Computed values

CaSb$_{2}$O$_{4}$ (I4/mmm, No. 139) by LDA => hole conductivity effective mass (directional harmonic mean) 1.881 m_e